Calculated properties

crystal  space group  case  theory  remark  result
KLi4NbO5  #2  titanium incorporated on the niobium sublattice  r2SCAN with HSE06 band edges  -  emission width at 300 K (electron capture at charge 0) 0.75 eV
La2Zn2O5  Pnma  interstitial Zn, in the growth that favours it most  r2SCAN with HSE06 band edges  further charges may be stable  formation energy with Fermi level at valence band top (charge +2) -1.31 eV; formation energy with Fermi level at valence band top (charge 0) 3.26 eV
scheelite-type IO4Rb  -  fluorine incorporated on the oxygen sublattice  r2SCAN with HSE06 band edges  -  transition level above valence band (+1/0) 2.53 eV; transition level below conduction band (+1/0) 2.04 eV; transition level above valence band (0/-1) 2.61 eV; transition level below conduction band (0/-1) 1.95 eV
CoMnO12V4  #1  (010) face, O (out of VO) termination above V (out of VO) and 2 O, from the bulk band edges  hybrid DFT (HSE06)  -  ionization potential 8.24 eV